Computed values

[GGA-PBEsol] ordered Hf0.5Ti0.5B (space group Pmn2_1), (100) surface plane, 9.4 Å thick film: avg. NN distance r_NN = 2.069 Å, vertical distance between the film's topmost and bottommost nuclei = 8.011 Å, shortest nearest-neighbor distance = 1.732 Å
[GGA-PBEsol] SnHfS4 (space group Imma), (110) surface plane, 7.7 Å thick film: avg. NN distance r_NN = 2.441 Å, vertical distance between the film's topmost and bottommost nuclei = 5.896 Å, shortest nearest-neighbor distance = 2.400 Å
[GGA-PBE] orthorhombic NiGe, (100) surface plane, 5.4 Å thick film: avg. NN distance r_NN = 2.360 Å, vertical distance between the film's topmost and bottommost nuclei = 4.864 Å, shortest nearest-neighbor distance = 2.318 Å
[GGA-PBE] Sn2ZrCu2Ca (space group R3m), (11-20) surface plane, 4.5 Å thick film: avg. NN distance r_NN = 2.639 Å, vertical distance between the film's topmost and bottommost nuclei = 2.835 Å, shortest nearest-neighbor distance = 2.527 Å
[GGA-PBEsol] InSe (space group Pnnm), (010) surface plane, 5.5 Å thick film: avg. NN distance r_NN = 2.764 Å, vertical distance between the film's topmost and bottommost nuclei = 3.109 Å, shortest nearest-neighbor distance = 2.764 Å
[GGA-PBE] L12 LaPd3 (space group Pm-3m), (111) surface, 12.2 Å film: avg. NN distance r_NN = 2.927 Å, vertical distance between the film's topmost and bottommost nuclei = 10.02 Å, shortest nearest-neighbor distance = 2.894 Å
[GGA-PBEsol] CoAl, (001) film, about 12 Å thick (on the ordered crystal's own axes), with Si for the outermost Al: avg. NN distance r_NN = 2.396 Å, thickness t measured between outermost atomic centres = 9.890 Å, nearest-neighbour separation between a substitutional atom and the host film = 2.320 Å
[PBE+D3(BJ)] WTaSe4 (space group Pmmn), 2D sheet, 2-layer stack: avg. NN distance r_NN = 2.551 Å, thickness t measured between outermost atomic centres = 9.754 Å, average interlayer distance d = 6.330 Å
[GGA-PBEsol] ordered CrAs0.5Sb0.5 (space group Pmn2_1), (100) surface plane, 3.6 Å thick film: avg. NN distance r_NN = 2.459 Å, vertical distance between the film's topmost and bottommost nuclei = 3.006 Å, shortest nearest-neighbor distance = 2.400 Å
[GGA-PBEsol] WC (space group Cmcm), (001) surface plane, 4.5 Å thick film: avg. NN distance r_NN = 2.000 Å, vertical distance between the film's topmost and bottommost nuclei = 2.990 Å, shortest nearest-neighbor distance = 1.959 Å
[PBE+D3(BJ)] ordered In0.75Ga0.25Se0.75S0.25 (space group Pm), 2D sheet, 3-layer stack: avg. NN distance r_NN = 2.542 Å, thickness t measured between outermost atomic centres = 21.71 Å, average interlayer distance d = 8.158 Å
[GGA-PBE] SnO2 (space group P3221), (0001) surface, 6.4 Å film: avg. NN distance r_NN = 2.004 Å, vertical distance between the film's topmost and bottommost nuclei = 3.042 Å, shortest nearest-neighbor distance = 1.950 Å
[GGA-PBE] ZnMg2O3 (space group C2/m), (100) surface plane, 19.2 Å thick film: avg. NN distance r_NN = 2.123 Å, vertical distance between the film's topmost and bottommost nuclei = 17.13 Å, shortest nearest-neighbor distance = 2.096 Å
[GGA-PBE] TaC, (001) film, about 13 Å thick, with Nb for the outermost Ta: avg. NN distance r_NN = 2.187 Å, thickness t measured between outermost atomic centres = 11.28 Å, nearest-neighbour separation between a substitutional atom and the host film = 2.089 Å
[GGA-PBEsol] TiAgAl2 (space group P4/mmm), (110) surface, 10.2 Å film: avg. NN distance r_NN = 2.755 Å, vertical distance between the film's topmost and bottommost nuclei = 8.178 Å, shortest nearest-neighbor distance = 2.734 Å
[GGA-PBE] ordered Mg0.5Zn0.5O (space group Pmn2_1), (100) surface plane, 5.0 Å thick film: avg. NN distance r_NN = 1.920 Å, vertical distance between the film's topmost and bottommost nuclei = 3.312 Å, shortest nearest-neighbor distance = 1.889 Å